According to HSE06, BiInSn2Te4 (space group I-4m2) has a calculated band gap of 0.0 eV.
According to HSE06, FeRh6Pt2 (space group P42/mnm) has a calculated band gap of 0.0 eV.
According to HSE06, cubic CsPbCl3 (space group Pm-3m) has a calculated band gap of 2.6 eV.
According to r²SCAN+rVV10, AmAt3 (space group R-3) has a calculated band gap of 0.0 eV.
At the HSE06 level, LiBC4N4 (space group P-43m) shows a calculated band gap of 8.0 eV.
At the r²SCAN+rVV10 level, Hg2TeSe (space group P-4m2) shows a calculated band gap of 0.0 eV.
According to r2SCAN, Co5Ir (space group P-62m) has a calculated band gap of 0.0 eV.
At the HSE06 level, BiGaSe3 (space group P21/m) shows a calculated band gap of 1.0 eV.
According to HSE06, KPbDyBr6 (space group P-31c) (remark: 4f levels left out) has a calculated band gap of 5.0 eV.
According to HSE06, PtSiP (space group Pbca) has a calculated band gap of 0.5 eV.
At the HSE06 level, C4H7O2N (space group P21) shows a calculated band gap of 6.5 eV.
According to HSE06, Na4Ti5O12 (space group C2/m) has a calculated band gap of 4.6 eV.